ZnWN2 [P6_3mc, no. 186] | rev-vdW-DF2 | volume: 10.7 A^3/atom